Simulation summary

crystal	symmetry	case	method	longitudinal speed of sound in a polycrystal [km/s]	transverse speed of sound in a polycrystal [km/s]	elastic Debye temperature [K]	experimental value
barium titanium oxide (BaTiO3)	Pm-3m	on the lattice of BaTaO3	PET-MAD-S 1.6 (machine-learned potential)	6.693	4.058	558.7	unstrained BaTiO3 (P4mm): longitudinal speed of sound 5470 m/s (298 K, poled ceramic, along poling axis, constant D (piezoelectrically stiffened)), transverse speed of sound 2.9 km/s
sulvanite NbCu3S4	P-43m	-	PET-MAD-S 1.6 (machine-learned potential)	4.299	2.555	306.4	-
Mn6FeNi	Pm-3	-	PET-OMat-S (machine-learned potential)	5.390	3.314	491.8	-
intermetallic NbRu2	Fd-3m	-	PET-OMat-S (machine-learned potential)	5.889	2.836	379.0	-
molybdenum aluminum selenide (Mo4AlSe8)	F-43m	-	PET-OMat-S (machine-learned potential)	4.510	2.547	306.7	-
wurtzite GaAs	-	-	GGA-PBEsol	4.889	2.842	331.7	GaAs (F-43m): longitudinal speed of sound 5.24 km/s, transverse speed of sound 3.35 km/s (single crystal, 300 K, piezoelectrically active shear mode), Debye temperature 344 K (0 K)
intermetallic CdPt2	Fd-3m	-	PET-OMAD-S (machine-learned potential)	3.895	1.703	222.0	-
tin germanide (SnGe)	P6_3mc	-	r²SCAN	4.329	2.563	276.0	-